Crystal  Space group  Case  lab value  Method  Remark  Result
cobalt(II) fluoride (CoF<sub>2</sub>)  No. 136  (001) biaxial strain, ε = -3%  -  DFT-PBEsol  -  total magnetic moment per atom 0.00 μB per atom
FePb2TaO6  Fm-3m  -3% uniaxial strain along [001]  -  DFT-PBE  not the ground state  calculated VBM–CBM gap 0.00 eV
nickel (Ni)  -  -  saturation moment per atom = 0.6 μB (bulk value)  DFT-PBE  -  total magnetic moment per atom 0.64 μB per atom
Mg-Al compound MgAl<sub>2</sub>  No. 139  at 4 GPa  -  DFT-PBEsol  without LO-TO splitting  ω<sub>max</sub>(Γ) 281 cm-1